PBE+D3(BJ) run on In2SSe (space group P3m1), 2D sheet, 4 layers finished: nearest-neighbor distance averaged over all atoms = 2.598 Å, separation of the outermost nuclei along the surface normal = 29.81 Å, mean interlayer spacing ⟨d⟩ = 8.180 Å